Simulation summary

We ran GGA-PBEsol on Ag2PbSnCl6 [R3] and found that its static dielectric constant is 21.

We ran HSE on Nb2VSi2 [P4/mbm] and found that its density of states within about 0.2 eV of the Fermi level is 0.461 states/eV per atom.

We ran rev-vdW-DF2 on Hf2SiAsTe2 [P-4m2] and found that its density of states within about 0.4 eV of the Fermi level is 0.249 states/eV per atom.

When K2ThBr6 [P-31m] (-2% uniaxial strain along [11-20]) is calculated with rVV10, the volume is 39 Å³/atom.